YNi4Cd (#216), ε_biax = -1% in the (001) plane; PET-OMat-S (machine-learned potential); energy relative to the unstrained structure 1.826 meV/atom; average in-plane normal stress (+ tensile, − compressive) -2.059 GPa
Ta5Rh (#65), +1% [100] uniaxial strain; PET-OMAD-S (machine-learned potential); energy relative to the unstrained structure 0.638 meV/atom; σ (uniaxial, tension positive) 1.207 GPa